* In2CaSbP [P63mc, no. 186]: SevenNet-0 (machine-learned potential) lowest optical phonon frequency at Γ (imaginary shown as negative) 20.90 cm^-1
* ZrSiO4 [P2/c, no. 13]: DFT (PBE) lowest optical phonon frequency at Γ (imaginary shown as negative) -103.2 cm^-1
* HgZnBr4, two-dimensional crystal: PET-MAD-S 1.6 (machine-learned potential) lowest optical phonon frequency at Γ (imaginary shown as negative) 36.61 cm^-1
* ZnSe [P4/nmm], +1.5% biaxial strain in the (001) plane: PBEsol+D3(BJ)-ATM lowest optical phonon frequency at Γ (imaginary shown as negative) 75.96 cm^-1
* InSc3N4 [C2/m, no. 12], at 3 GPa: DFT (PBE) lowest optical phonon frequency at Γ (imaginary shown as negative) 133.4 cm^-1, average high-frequency dielectric constant 9.630, static refractive index n(0) averaged over directions 3.103
* zinc-blende InAs [F-43m], +6.75% shear strain between [001] and [110]: PET-OMat-S (machine-learned potential) lowest optical phonon frequency at Γ (imaginary shown as negative) 191.5 cm^-1
* Ti2NaCAs [P4mm, no. 99]: MACE-MPA-0 (machine-learned potential) lowest optical phonon frequency at Γ (imaginary shown as negative) 112.8 cm^-1
* AuSb2 [Pa-3]: PET-MAD-S 1.6 (machine-learned potential) lowest optical phonon frequency at Γ (imaginary shown as negative) 39.83 cm^-1
* SnGeSi2O8 [Cmm2, no. 35]: rigid-ion Morse (force field) lowest optical phonon frequency at Γ (imaginary shown as negative) -47.60 cm^-1
* ZnO, -0.5% uniaxial strain along [11-20]: PET-MAD-S 1.6 (machine-learned potential) lowest optical phonon frequency at Γ (imaginary shown as negative) 91.37 cm^-1
* TaPtAl2 [I4/mmm]: PET-OMat-S (machine-learned potential) lowest optical phonon frequency at Γ (imaginary shown as negative) 56.27 cm^-1
* beta-SbO2, +3% uniaxial strain along [100], other dimensions held: DFT (PBEsol) lowest optical phonon frequency at Γ (imaginary shown as negative) 73.23 cm^-1
* antiferrodistortive TiSrO3, -3.6% biaxial strain in the (001) plane: DFT (PBE) lowest optical phonon frequency at Γ (imaginary shown as negative) -223.2 cm^-1, average high-frequency dielectric constant 6.300, static refractive index n(0) averaged over directions 2.510, birefringence (ne − no) -0.047; vs measured: unstrained TiSrO3 (Pm-3m): refractive index 2.49; unstrained TiSrO3 (perovskite, Pm-3m): electronic permittivity 5.2; unstrained TiSrO3 (phase not stated): size of the birefringence 0.001 (single crystal, 99% 18O-substituted, ferroelectric, approximate low-temperature maximum, zero field, rotating analyzer)
* Al2GaInSb4 [Pmm2, no. 25]: MACE-MPA-0+D3(BJ) (machine-learned potential) lowest optical phonon frequency at Γ (imaginary shown as negative) 44.16 cm^-1
* SnO2 [P6222, no. 180]: DFT (PBE) lowest optical phonon frequency at Γ (imaginary shown as negative) -93.54 cm^-1, average high-frequency dielectric constant 3.100, static refractive index n(0) averaged over directions 1.761; vs measured: SnO2 (P42/mnm): electronic permittivity 4.1 (approximate value), refractive index 2 (at 589 nm)
* Ni3Si5As [P3m1, no. 156]: SevenNet-0 (machine-learned potential) lowest optical phonon frequency at Γ (imaginary shown as negative) 28.28 cm^-1
* 2H-MoTe2, +3% biaxial strain in the (0001) plane: DFT-LDA lowest optical phonon frequency at Γ (imaginary shown as negative) 25.07 cm^-1
* Ni2PdIrSi4 [Pm, no. 6]: PET-OMat-S (machine-learned potential) lowest optical phonon frequency at Γ (imaginary shown as negative) 115.0 cm^-1
* KAl2Ga [F-43m]: PET-MAD-S 1.6 (machine-learned potential) lowest optical phonon frequency at Γ (imaginary shown as negative) 103.3 cm^-1
* HgLi6O4 [P42/nmc, no. 137]: DFT (PBE) lowest optical phonon frequency at Γ (imaginary shown as negative) -117.5 cm^-1, average high-frequency dielectric constant 3.929, static refractive index n(0) averaged over directions 1.982
* monoclinic KO3Cl: r²SCAN+D4 lowest optical phonon frequency at Γ (imaginary shown as negative) 56.81 cm^-1, average high-frequency dielectric constant 2.267, static refractive index n(0) averaged over directions 1.506; vs measured: refractive index 1.409 (monoclinic, at 589 nm, lower of two listed indices)
* ScInN2 [P-6m2], +3.6% uniaxial strain along [0001]: PET-OMat-S (machine-learned potential) lowest optical phonon frequency at Γ (imaginary shown as negative) -142.0 cm^-1
* GaScN2 [R3m]: DFT (PBEsol) lowest optical phonon frequency at Γ (imaginary shown as negative) 124.1 cm^-1
* GeSi3 [P3m1], +1.2% biaxial strain in the (0001) plane: GFN1-xTB (tight binding) lowest optical phonon frequency at Γ (imaginary shown as negative) 77.27 cm^-1
* NaHSn2O5 [Cm, no. 8]: SevenNet-0 (machine-learned potential) lowest optical phonon frequency at Γ (imaginary shown as negative) 37.32 cm^-1
* InSbO2S2 [Cmmm]: PET-MAD-S 1.6 (machine-learned potential) lowest optical phonon frequency at Γ (imaginary shown as negative) 84.17 cm^-1
* Ba [P63/mmc]: DFT (PBE) lowest optical phonon frequency at Γ (imaginary shown as negative) 22.20 cm^-1
* TiCdCl6, two-dimensional crystal: PET-OMat-S (machine-learned potential) lowest optical phonon frequency at Γ (imaginary shown as negative) 32.90 cm^-1
* Nb3TaC4 [Pmm2, no. 25]: DFT (PBE) lowest optical phonon frequency at Γ (imaginary shown as negative) 63.37 cm^-1
* CoMoSi [P-62m, no. 189]: MACE-MPA-0 (machine-learned potential) lowest optical phonon frequency at Γ (imaginary shown as negative) 107.6 cm^-1
* Zr2ScKO6 [Pmm2, no. 25]: MACE-MPA-0 (machine-learned potential) lowest optical phonon frequency at Γ (imaginary shown as negative) 71.31 cm^-1
* ScIn3O6 [R3, no. 146]: SevenNet-l3i5 (machine-learned potential) lowest optical phonon frequency at Γ (imaginary shown as negative) 125.9 cm^-1